Calculated properties

DFT (PBEsol) run on tetragonal CuInSiS4 in I-4 finished: lowest zone-center optical phonon frequency (negative if imaginary) = 83.79 cm-1, average electronic part of the relative permittivity = 7.226, polarization-averaged long-wavelength refractive index = 2.688
r2SCAN meta-GGA run on Ni3Sn in P63/mmc, -1.6% biaxial strain in the (10-10) plane finished: lowest zone-center optical phonon frequency (negative if imaginary) = 100.2 cm-1
DFT (PBEsol) run on orthorhombic potassium barium tantalum oxide (KBa2TaO5) in Immm finished: lowest zone-center optical phonon frequency (negative if imaginary) = 22.33 cm-1, average electronic part of the relative permittivity = 4.165, polarization-averaged long-wavelength refractive index = 2.041
MACE-MPA-0 (machine-learned potential) run on orthorhombic intermetallic Ta2V3 in Fmmm finished: lowest zone-center optical phonon frequency (negative if imaginary) = 68.86 cm-1
PET-OMat-S (machine-learned potential) run on cubic cadmium scandium nitride (CdSc3N) in Pm-3m, at the lattice parameters of MgSc3N finished: lowest zone-center optical phonon frequency (negative if imaginary) = 126.1 cm-1
PET-OMAD-S (machine-learned potential) run on Mg2ScPd3 in P4/mmm finished: lowest zone-center optical phonon frequency (negative if imaginary) = 88.73 cm-1
DFT (PBEsol) run on monoclinic Ag2HgGeSSe3 in Cm, -0.5% equibiaxial strain in (001) finished: lowest zone-center optical phonon frequency (negative if imaginary) = 20.00 cm-1
r2SCAN meta-GGA run on triclinic Cd2SnPbGe2P2As2 in P1, +1.6% equibiaxial strain in (100), other strain components zero finished: lowest zone-center optical phonon frequency (negative if imaginary) = 37.97 cm-1
HSE06 hybrid DFT run on orthorhombic potassium lithium copper bromide (KLiCu2Br4) in I222, [010] axis strained uniaxially by -1% finished: lowest zone-center optical phonon frequency (negative if imaginary) = 33.24 cm-1
r2SCAN meta-GGA run on monoclinic Rb2HfBr4I2 in C2/m, [010] axis strained uniaxially by -1.2% finished: lowest zone-center optical phonon frequency (negative if imaginary) = 16.21 cm-1, average electronic part of the relative permittivity = 3.326, polarization-averaged long-wavelength refractive index = 1.824
vdW-DF2 run on rhombohedral potassium lithium arsenide (KLi2As) in R-3m finished: lowest zone-center optical phonon frequency (negative if imaginary) = 58.01 cm-1
HSE12s run on wolframite InTaO4 in P2/c, +1% biaxial strain in the (001) plane, other dimensions held finished: lowest zone-center optical phonon frequency (negative if imaginary) = 110.4 cm-1